Simulation summary

At the r2SCAN meta-GGA level, ZrCo₄In in F4̄3m, #216 shows a largest atomic moment of 1.86 μB, a magnetisation of 0.91 T, a size of the spin polarisation at Fermi level of 43 % and a lead of parallel spins over the best other order of 40 meV per magnetic atom.

According to r2SCAN+rVV10, BiIr₂O₇ in Pca2₁, #29 (remark: the magnetic order is undecided) has a largest atomic moment of 0.19 μB, a magnetisation of 0.00 T, a size of the spin polarisation at Fermi level of 0.00 % and a lead of parallel spins over the best other order of -2 meV per magnetic atom.

At the r2SCAN meta-GGA level, Ba₂MoN₂ in P1̄, #2 shows a largest atomic moment of 0.09 μB, a magnetisation of 0.00 T and a size of the spin polarisation at Fermi level of 0.00 %.

At the r2SCAN+rVV10 level, Cs₂TlNiCl₆ in P4/mmm, #123 shows a largest atomic moment of 1.51 μB, a magnetisation of 0.00 T and a lead of parallel spins over the best other order of -58 meV per magnetic atom.

According to r2SCAN meta-GGA, LiMgSc₅V₂N₈ in P3m1, #156 has a largest atomic moment of 1.35 μB.

At the r2SCAN meta-GGA level, ScTaCo₆ in Fm3̄m, #225 shows a largest atomic moment of 1.22 μB, a magnetisation of 0.67 T and a size of the spin polarisation at Fermi level of 93 %.

At the DFT (PBEsol) level, Ti₄MoNi₃ in Cmcm, #63 (remark: the magnetic order is undecided) shows a largest atomic moment of 0.16 μB, a magnetisation of 0.02 T, a size of the spin polarisation at Fermi level of 4 % and a lead of parallel spins over the best other order of 0.0 meV per magnetic atom.

At the r2SCAN meta-GGA level, ScTi₂Mn in Pmmn, #59 shows a largest atomic moment of 3.89 μB, a magnetisation of 0.03 T and a size of the spin polarisation at Fermi level of 39 %.